According to r2SCAN+D3(BJ)+SOC, the (100) surface of Zr4RhGa [I422] (6.6 Å film) has a N(E) within ~0.2 eV of E_F of 0.817 states/eV per atom.

At the LDA level, a (010)-oriented surface of Hf4CN [Cmmm] (d_slab = 11.3 Å) shows a N(E) within ~0.2 eV of E_F of 0.750 states/eV per atom.

According to r2SCAN, a (010)-oriented slab of Cu5Sb (~8 Å thick) (remark: doubtful) has a N(E) within ~0.2 eV of E_F of 0.211 states/eV per atom.

At the PBEsol level, a (100)-oriented surface of Ga2Nb2Ti [P4/mbm] (d_slab = 13.6 Å) shows a N(E) within ~0.2 eV of E_F of 1.013 states/eV per atom.

At the HSE06 level, a (110)-oriented surface of Al5FeRu4 [P4/mmm] (d_slab = 8.4 Å) shows a N(E) within ~0.2 eV of E_F of 0.337 states/eV per atom, a spin polarisation near the Fermi level of -13.30 % and a largest local magnetic moment (spin contribution) of 2.992 μB.

According to WC, a (100)-oriented surface of Mo6WNb2 [C2/m] (d_slab = 12.1 Å) has a N(E) within ~0.2 eV of E_F of 0.689 states/eV per atom.

At the PBEsol+D3 level, a (311)-oriented surface of purple plague (AuAl2) [Fm-3m] (d_slab = 9.1 Å) shows a N(E) within ~0.2 eV of E_F of 0.459 states/eV per atom.

According to HSE06, a (11-20)-oriented surface of Fe2LaSi [R-3m] (d_slab = 8.1 Å) has a N(E) within ~0.2 eV of E_F of 0.486 states/eV per atom, a spin polarisation near the Fermi level of -36.23 % and a largest local magnetic moment (spin contribution) of 2.966 μB.

At the LDA level, a (001)-oriented surface of NiZrSi2 [Cmcm] (d_slab = 7.6 Å) shows a N(E) within ~0.2 eV of E_F of 0.517 states/eV per atom.

According to HSE06, a (0001)-oriented surface of Ga4Mn3 [R-3m] (d_slab = 13.0 Å) has a N(E) within ~0.2 eV of E_F of 0.322 states/eV per atom, a spin polarisation near the Fermi level of 4.57 % and a largest local magnetic moment (spin contribution) of 3.919 μB.

According to r2SCAN, AgCu2Sn4 [R-3m] (remark: doubtful) has a N(E) within ~0.2 eV of E_F of 0.397 states/eV per atom.

According to HSE06, a (110)-oriented surface of CoFe4Zr5 [P4/mmm] (d_slab = 8.8 Å) has a N(E) within ~0.2 eV of E_F of 0.517 states/eV per atom and a largest local magnetic moment (spin contribution) of 2.933 μB.

According to OFR2, PuOI [P4/nmm] (remark: doubtful) has a N(E) within ~0.2 eV of E_F of 1.639 states/eV per atom and a spin polarisation near the Fermi level of 100 %.

According to HSE06, the (110) surface of Hf3ZrPd2 [P4mm] (9.3 Å film) has a N(E) within ~0.2 eV of E_F of 0.441 states/eV per atom.

At the HSE06 level, a (010)-oriented slab of GaCuAu4 (film thickness ca. 11 Å, Miller indices {001} in the underlying tetragonal lattice, Pt substitution at the outermost Au positions) shows a N(E) within ~0.2 eV of E_F of 0.280 states/eV per atom.

According to r2SCAN+rVV10, AuCo2Zr2 [P4/mbm] has a N(E) within ~0.2 eV of E_F of 0.904 states/eV per atom.